DFT results

orthorhombic MgNi2As (Cmcm, No. 63), (010) surface plane, thickness t = 9.6 Å
functional: r2SCAN meta-GGA
work function φ: 3.74 eV

orthorhombic Au2Ag3 (Fdd2, No. 43), (010) surface plane, thickness t = 10.5 Å
functional: DFT-LDA
remark: doubtful: a label or description may not fit the structure that was computed
work function φ: 4.63 eV

Ni4Al (Imma), (100) surface, 7.6 Å film
functional: HSE06 hybrid DFT
remark: doubtful
work function φ: 4.57 eV

rhombohedral SrPuO4 (R-3m, No. 166), (11-20) surface plane, thickness t = 5.8 Å
functional: LDA+U
remark: doubtful
work function φ: 5.38 eV

tetragonal W2Co (I4/mcm, No. 140), (101) surface plane, thickness t = 11.1 Å
functional: r2SCAN meta-GGA
work function φ: 4.72 eV

rhombohedral CoAgCu2 (R3m, No. 160), (11-20) surface plane, thickness t = 5.2 Å
functional: r2SCAN meta-GGA
work function φ: 4.27 eV

tetragonal CoPdNi2 (P4/mmm, No. 123), (110) surface plane, thickness t = 3.6 Å
functional: HSE12s
remark: doubtful: the cells may be in different spin or electronic states, so their differences needn't come from the stated change
work function φ: 4.46 eV

YRuZn2 (I4/mmm), (100) surface, 6.0 Å film
functional: HSE06 hybrid DFT
work function φ: 4.15 eV

Mg4PdZn2, (0001) slab, thickness t ≈ 7 Å (ordered-cell indices), Li substitution at the outermost Mg sites
functional: DFT (PBEsol)
work function φ: 3.11 eV

ScAuZnAl (F-43m), (110) surface, 4.5 Å film
functional: HSE06 hybrid DFT
work function φ: 4.09 eV

Sc6Se5 (C2/m), (110) surface, 10.8 Å film
functional: r2SCAN meta-GGA
work function φ: 2.96 eV

Fe5Si (P4/mmm), (110) surface, 7.9 Å film
functional: DFT (PBEsol)
work function φ: 4.96 eV

CaScSb (I4/mmm), (100) surface, 6.7 Å film
functional: vdW-DF-cx
work function φ: 2.62 eV

hexagonal Nb4NiInC2 (P-6m2, No. 187), (11-20) surface plane, thickness t = 7.8 Å
functional: BLYP
work function φ: 2.93 eV

Hf4VC5, (001) slab, approx. thickness: 11 Å, orientation: {100} (parent cubic basis), substitution: Si for outermost C
functional: r2SCAN meta-GGA
work function φ: 4.32 eV

orthorhombic VW5Mo6 (Immm, No. 71), (001) surface plane, thickness t = 6.6 Å
functional: HISS
work function φ: 4.95 eV

orthorhombic La3Pd (Cmcm, No. 63), (110) surface plane, thickness t = 3.7 Å
functional: r²SCAN+SOC
work function φ: 2.62 eV

rhombohedral MgHf2Pt4Zn (R-3m, No. 166), (10-10) surface plane, thickness t = 5.2 Å
functional: HISS
work function φ: 4.17 eV

hexagonal MnCu4In (P6_3mc, No. 186), (10-10) surface plane, thickness t = 12.7 Å
functional: optPBE-vdW
work function φ: 4.60 eV

W2Co3Ni3 (R32), (10-10) surface, 7.7 Å film
functional: WC
remark: doubtful
work function φ: 4.42 eV

orthorhombic Ca2Zn3Ge (Pmc2_1, No. 26), (110) surface plane, thickness t = 7.6 Å
functional: r2SCAN meta-GGA
work function φ: 4.30 eV

trigonal YZr3C2S2 (P3m1, No. 156), (11-20) surface plane, thickness t = 8.6 Å
functional: HSE06 hybrid DFT
work function φ: 2.91 eV

Ti5In, (010) film, about 12 Å thick, with Nb for the outermost Ti
functional: HSE06 hybrid DFT
work function φ: 4.79 eV

orthorhombic BaPtIn2 (Cmcm, No. 63), (001) surface plane, thickness t = 12.0 Å
functional: r2SCAN meta-GGA
work function φ: 3.73 eV

tetragonal Pt2NiAg (P4/mmm, No. 123), (110) surface plane, thickness t = 3.9 Å
functional: optPBE-vdW
work function φ: 5.39 eV

monoclinic Nb2Al3 (C2/m, No. 12), (001) surface plane, thickness t = 14.3 Å
functional: v2-sregTM
work function φ: 3.45 eV

tetragonal Mo2VO6 (P4_2/mnm, No. 136), (001) surface plane, thickness t = 8.3 Å
functional: BEEF-vdW
remark: doubtful: the cell's symmetry or starting geometry may have kept it from a lower structure
work function φ: 4.85 eV

TiPd2In (Fm-3m), (110) surface, 11.2 Å film
functional: optB88-vdW
work function φ: 4.52 eV

rhombohedral Ba2Pt (R-3m, No. 166), (11-20) surface plane, thickness t = 13.5 Å
functional: TM
work function φ: 2.34 eV

LaNiAs2 (P4/nmm), (100) surface, 7.9 Å film
functional: r2SCAN meta-GGA
work function φ: 3.58 eV

tetragonal TaRu2Ge (I4/mmm, No. 139), (100) surface plane, thickness t = 10.3 Å
functional: DFT (PBEsol)
work function φ: 4.58 eV

tetragonal FePd2Cu (I4/mmm, No. 139), (100) surface plane, thickness t = 5.8 Å
functional: r2SCAN meta-GGA
work function φ: 4.63 eV